First-principles data

amorphous-phase HfOF2, reaction Hf(acac)* + 3 F* → Hf vacancy + HfF3(acac)(g) at a top Hf atom (originally bonded to 6 F), 1.39 nm² surface cell / rev-vdW-DF2//r²SCAN+rVV10 (remark: not checked against measurements; one site of one small amorphous model) / etch product desorption energy: 2.56 eV
FeCl2(10-14), reaction Fe(CH3CN)* + 2 Cl* → Fe vacancy + FeCl2(CH3CN)(g) at a top Fe atom (originally bonded to 5 Cl), 1.50 nm² cell / rev-vdW-DF2//r²SCAN+rVV10 (remark: not checked against measurements; includes a rearrangement of the surface; its electronic state is in doubt; the vacancy's form may be peculiar to r2SCAN+rVV10) / etch product desorption energy: 1.21 eV